Calculated properties

| formula | case | method | remark | log10 of the rate in s⁻¹ at which a free site reacts over the barrier with the gas at 1 Torr, 25 °C | log10 of the rate in s⁻¹ at which a free site reacts over the barrier with the gas at 1 Torr, 250 °C | log10 of the rate in s⁻¹ at which a free site reacts over the barrier with the gas at 1 Torr, 600 °C | log10 of the unimolecular rate constant in s⁻¹ at 25 °C, adsorbed state to transition state |
|---|---|---|---|---|---|---|---|
| Si(100)(2×1)-H, one H atop each dimer atom | etch step (*Ge)2(*SiH)SiH + HCl(g) → (*Ge)2SiHCl + *SiH2 (HCl breaking the Si-Si dimer bond; Ge in place of two of the site's Si neighbours), 1.18 nm² supercell | transition-state theory on rev-vdW-DF2//r2SCAN+rVV10 | r2SCAN+rVV10 missed its lab check on barriers | -14.7 | -7.1 | -2.9 | -7.9 |